MFM capacitor at V = 0 (film: Pca21 ZrO₂ (001), both electrodes: Mo (110)), 8 cation planes thick, bcc Mo strained to fit the film, abrupt single-domain model, polarization counted from cubic fluorite, with 1 O removed for each outermost cation at its top interface, polarized toward the top interface, at the interface that the polarization points away from | r2SCAN+rVV10 (remark: not checked against measurements) | areal density of contacts from the film's O to the electrode's Mo 18.8 per nm² | shortest length of contacts from the film's O to the electrode's Mo 2.08 Å | mean length of contacts from the film's O to the electrode's Mo 2.19 Å | areal density of contacts from the film's Zr to the electrode's Mo 27.5 per nm² | shortest length of contacts from the film's Zr to the electrode's Mo 2.91 Å | mean length of contacts from the film's Zr to the electrode's Mo 3.41 Å
interstitial Fe atom in amorphous hydrogenated silicon carbonitride, a-SiCN:H, containing 39 at.% H, charge +3, Fermi level at mid-gap, mean over cells' lowest sites | HSE06 on r2SCAN geometries (remark: not checked against measurements; the glass is a bond-switching model; charge or spin leaves the guest in some cells; an electronic state is unsure; the glass settled further in some cells; this method may prefer other sites) | solution energy (against a free Fe atom) 2.96 eV
regular Ga–O bond, near-interface, Al₂SiO₅ on GaN(0001), 0.1 Å into the amorphous Al2SiO5 from interface 1, the Ga face, (0001), of GaN against Al2SiO5, total charge 0, reaction: Ga-O + H2 → Ga-H + H-O | HISS + transition-state theory with a kT/h prefactor (remark: one path at one site in one model; not checked against measurements) | log10 of the zero-point-corrected forward rate per second (at 125 °C) -2.6 | log10 of the zero-point-corrected forward rate per second (at 400 °C) 3.9
alpha-Al₂O₃ in R3̄c, no. 167, Ru interstitial (Ruᵢ), charge -1, spin 1/2, about C1 symmetry, nucleus: Al with 6 O at 1.86 to 2.05 Å, 2.88 Å from the atom with the most spin | HSE06 (remark: this charge is never the stable one; the isotropic part lacks core polarization) | principal ²⁷Al hyperfine value (smallest in size) -7.62 MHz | principal ²⁷Al hyperfine value (middle in size) -11.5 MHz | principal ²⁷Al hyperfine value (largest in size) -11.6 MHz